With DD-r2SCAN, we obtain for a substitutional manganese impurity at the gallium site in wurtzite GaN (net spin 2 μB at charge +2 and 3 μB at charge +1) (remark: such values missed their lab check) a Franck–Condon relaxation energy in charge state +2 after a vertical transition from charge state +1 of 0.62 eV, a Huang–Rhys factor in charge state +2, starting from the geometry of charge state +1 of 11, a 1D effective phonon energy ħΩ, charge +2, +2/+1 CCD of 51 meV, a Franck–Condon relaxation energy in charge state +1 after a vertical transition from charge state +2 of 0.76 eV, a Huang–Rhys factor in charge state +1, starting from the geometry of charge state +2 of 14 and a 1D effective phonon energy ħΩ, charge +1, +2/+1 CCD of 51 meV.
Calculations on a vacancy of Y in cubic Y2O3 (Ia-3) (charge +2, spin 3/2, on the Y site with 6 O at a mean 2.28 Å, about C2 symmetry, nucleus: O with 1 O at 1.32 Å and 2 Y at 2.57 to 2.62 Å, 3.67 Å from the atom with the most spin, mean of 2 alike) with HSE06 (remark: the state is in doubt; the ground state is unsure) yield an oxygen-17 hyperfine interaction tensor eigenvalue closest to zero of 12.0 MHz, a ¹⁷O A-tensor eigenvalue of intermediate magnitude of 13.3 MHz, an oxygen-17 hyperfine interaction tensor eigenvalue farthest from zero of -71.6 MHz and a core spin-polarisation contribution to A_iso(¹⁷O) of 23.1 MHz.
With HSE06 ΔSCF on r2SCAN geometries, we obtain for an O atom (of a hydroxyl; neighbours Zn at 1.98 Å (which has 4 O), In at 2.17 Å (4 O), In at 2.21 Å (6 O); H at 1.012 Å; 1.01 Å from the defect) at interstitial H (charge -1; as a hydroxyl; nearest metals Zn at 2.4 Å, Ga at 2.5 Å, In at 2.7 Å, In at 2.7 Å and In at 2.7 Å) in amorphous In-Ga-Zn oxide (In:Ga:Zn = 2:1:3) (remark: a learned potential made the glass; metals trap two of the electrons, and in HSE06 such forms are almost never as stable as charge +1; includes a lasting rearrangement of the glass; without the cell's charged background, about 0.2 eV higher per unit of positive charge) a ΔEB(O 1s) with respect to the pristine-film O average of 0.82 eV.
Calculations on the gas-phase dissociative electron attachment e⁻ + InEt(hmds) → InEt⁻ + hmds (hmds: bis(trimethylsilyl)amido) with r2SCAN-D4//ωB97X-D3(BJ) (remark: not checked against measurements) yield an Eth (thermochemical, 0 K) of 1.76 eV.
Calculations on ion-pair production in the gas phase (e + LaBr2(NH2) → LaBr(NH2)⁺ + Br⁻ + e) with PBE0-D3(BJ)//ωB97X-D3(BJ) (remark: not checked against measurements) yield an Eth (thermochemical, 0 K) of 6.83 eV.
Calculations on an O atom (bonded to 3 In and 1 Ga; 3.58 Å from the defect) at interstitial H (charge -1; as a hydroxyl; nearest metals Ga at 2.4 Å, In at 2.6 Å, In at 2.6 Å, Ga at 2.8 Å and In at 2.9 Å) in amorphous indium gallium oxide with an atomic In:Ga ratio of 2:1 with HSE06 on r2SCAN geometries (remark: such values missed their lab check; a learned potential made the glass; metals trap two of the electrons, and in HSE06 such forms are almost never as stable as charge +1) yield a ¹⁷O quadrupole coupling constant (C_Q) of -2.91 MHz.
With optB88-vdW//r2SCAN+rVV10, we obtain for the reaction O-H* + HfCl4 → O-HfCl3* + HCl at a full inhibitor layer of (dimethylamino)trimethylsilane (bound by SiMe3(NMe2) + H* → SiC3H9* + C2H7N; 3.0 per nm²) on hydroxylated monoclinic ZrO2(-111), with 4.5 bridging OH per nm² (1.33 nm² cell) (remark: not checked against measurements; the separated products may be too high) a reaction energy from the separated reactants to the separated products of 1.92 eV.
Calculations on gaseous BH3(NCMe) (name: (acetonitrile)trihydridoboron) with ωB97X-D3(BJ) yield a ZPE of 2.113 eV.
With PBEsol, we obtain for TiO2 (anatase) ((112) film at +0.5% biaxial strain, space group C2/c) (remark: not checked against measurements) a lowest optical phonon frequency ω(Γ) for the 24-atom cell with no LO-TO correction of 70 cm-1 and a highest long-wavelength optical phonon frequency (24-atom cell, no longitudinal-transverse splitting) of 803 cm-1.
Calculations on the aqueous conversion of [Ru(C6H15NO3)(H2O)3]³⁺ (octahedral, doublet, ligand bound by 2 alcohol OH and 1 amine N, protonated at alcohol O and coordinated alcohol O ×2) to [Ru(C6H16NO3)(OH)(H2O)4]³⁺ (octahedral, doublet, ligand bound by 1 alcohol OH, protonated at alcohol O ×2, amine N and coordinated alcohol O) (balanced by liquid water; ligand, in any protonation state: triethanolamine) with ωB97M-V/SMD//B3LYP-D4 with 12 explicit outer waters and a learned potential's vibrations (remark: not checked against measurements; unsure by about 10 kJ/mol) yield a Gibbs energy change under standard-state conditions at 25 °C of 42.0 kJ mol⁻¹.
With LAK + Boltzmann transport with a constant mean free path, we obtain for LaB2C2 (P4/mbm) (r2SCAN structure) (remark: the same calculation in r2SCAN missed its lab check) a 1/(e·abs(mean RH)) at 295 K of 1.94 ×10²² cm⁻³ and a μ_Hall/ℓ (T = 295 K, MFP ℓ in nm) of 1.84 cm2/V·s.
With r2SCAN, we obtain for a Zn atom (bonded to 4 O; 3.73 Å from the defect) at an O vacancy (charge +2; the missing O was bonded to 2 In and 1 Zn; nearest metals In at 2.0 Å, In at 2.1 Å, Zn at 2.8 Å, Zn at 3.3 Å and Zn at 3.5 Å) in amorphous In-Zn oxide (In:Zn = 1:1) (remark: not checked against measurements; a learned potential made the glass; without the cell's charged background, about 0.2 eV higher per unit of positive charge; with the core hole its sign may differ) a Zn 1s binding energy shift without final-state effects, relative to the Zn average in the defect-free film of 0.09 eV and an initial-state Zn 1s core-level shift (CLS) from the same atom's binding energy in the pristine structure of 0.00 eV.
Calculations on In2Bi (P63/mmc) (r2SCAN structure) with r2SCAN + SOC (remark: without dispersion, so weakly bound layers or chains may lie too far apart) yield a vF (Fermi-surface average) of 9.15 ×10⁵ m/s.
With rev-vdW-DF2, we obtain for CCHCCHC* on Ru(0001) a q_ads (Bader) of -1.32 e, a change in work function due to adsorption of one adsorbate per 1.02 nm² of -0.27 eV and a largest harmonic frequency of the adsorbed species of 2996 cm-1.
With r2SCAN, we obtain for Ti-doped tetragonal ZrO2 (P42/nmc) with 6.25% of the cation sites substituted (clamped to the polar phase's (111) plane at -1% biaxial strain, in its own lowest orientation, one quasi-random Zr30Ti2O64 cell) (remark: the same calculation in r2SCAN+rVV10 missed its lab check; the tetragonal cell is distorted, and is tetragonal only on average) a one third of the trace of the static dielectric tensor at fixed strain of 52.4, a static permittivity normal to the film at fixed strain, with its fourfold axis at about 55° to the film's normal of 63.5, a minimum principal value of the static relative permittivity tensor at fixed strain of 18.8, an intermediate principal static dielectric constant (strain-clamped) of 53.2 and a greatest principal value of the static relative permittivity tensor at zero strain change of 85.1.
With PBE0-D3(BJ)//ωB97X-D3(BJ), we obtain for the gas-phase abstraction Pt(CH3)2(cod) + H → Pt(CH2)(CH3)(cod) + H2 (cod: 1,5-cyclooctadiene) (remark: the same calculation in ωB97M-V missed its lab check on activation energies) an activation enthalpy ΔH‡ at 298 K for the doublet pathway from isolated reactants of 9.0 kJ mol⁻¹.